First-principles data

- B<sub>2</sub>MnTa<sub>2</sub> (P4/mbm), (301) slab: r2SCAN+rVV10 WF 4.32 eV
- WB4 (P63/mmc), (20-21) surface: r²SCAN WF 5.25 eV
- BCo<sub>6</sub>Ta<sub>2</sub> (Fm-3m), (311) slab: r²SCAN WF 4.50 eV
- Hf2ZnN (Cmcm), (001) surface: r²SCAN WF 3.51 eV
- antiperovskite BPbSc<sub>3</sub>, (210) slab: r²SCAN WF 3.50 eV
- Y6CN2 (C2/m), (10-1) surface: r2SCAN+rVV10 WF 3.05 eV
- Sr<sub>2</sub>Te<sub>6</sub>Y<sub>3</sub> (C2/m), (010) slab: r2SCAN+rVV10 WF 3.56 eV
- Au<sub>3</sub>BaMg<sub>5</sub> (Cmcm), (001) slab: r²SCAN WF 2.72 eV